Simulation summary

| Compound | Space group | Case | Method | Remark | Surface energy [J/m2] |
|---|---|---|---|---|---|
| YRh16Pt7(110) | Cm | - | r²SCAN | - | 2.2 |
| SrCaHf2O6(101) | Imm2 | - | r²SCAN | - | 1.3 |
| Zr3N(30-31) | P6_322 | - | r²SCAN | - | 2.1 |
| Ga3SiCN3(10-11) | P3m1 | - | r²SCAN | may be polar | 2.8 |
| LaZrRh(001) | P4/nmm | - | r2SCAN+rVV10 | - | 1.1 |
| Co2GaGe2(01-11) | P-3m1 | no spin | r²SCAN | - | 1.2 |
| FeGaO4(11-1) | P2_1/c | - | r²SCAN | - | 0.7 |
| Al2Te2Se | Cc | (010) surface | r2SCAN+rVV10 | perhaps lowered by a distortion | 0.6 |
| güggenite (Cu2MgO3) | - | (031) slab | r²SCAN | - | 1.1 |
| Ga4GeSb2Te(110) | I-4 | - | r2SCAN+rVV10 | - | 0.7 |
| W4B3(112) | C2/m | - | r²SCAN | - | 2.8 |
| TlErTe2(0001) | R-3m | - | r2SCAN+rVV10 | may be polar | 0.7 |
| Rb2ZnSnS4(130) | I-4 | - | r²SCAN | - | 0.4 |
| Cu8Mg4Ge4Te15S(20-1) | Cm | - | r²SCAN | may be polar | 0.4 |
| Zn2Fe3CrO8(01-15) | R-3m | - | r2SCAN+U | - | 1.5 |
| Cu3HgTe2(001) | C2/m | - | r2SCAN+rVV10 | - | 0.2 |